## TaRu3 (P63/mmc)
PBEsol+DMFT results
largest lasting magnetic moment of any d shell in the paramagnetic regime: 0.133 μB
highest instantaneous on-site magnetic moment of the d electrons: 1.537 μB
quasiparticle mass renormalisation: 1.165

## Mn6N (P-31m, #162)
PBEsol+DMFT results
largest lasting magnetic moment of any d shell in the paramagnetic regime: 0.568 μB
highest instantaneous on-site magnetic moment of the d electrons: 2.150 μB
quasiparticle mass renormalisation: 1.750